Calculated properties

SiH3Cl(ads) → SiH2Cl(ads) + H(ads) on the Mo(110) surface by harmonic transition-state theory on RPBE//rev-vdW-DF2 (remark: it probably has a faster way to split; no saddle, as the path falls straight to the products) → log10 of the forward rate constant in s⁻¹ at 200 °C 10.7, log10 of the forward rate constant in s⁻¹ at 300 °C 11.1, log10 of the forward rate constant in s⁻¹ at 400 °C 11.4, common logarithm of the rate constant of the back reaction in s⁻¹ per site, at 300 °C and unit coverages 6.9, log10 of the reaction probability per gas-surface collision at 300 °C 0.0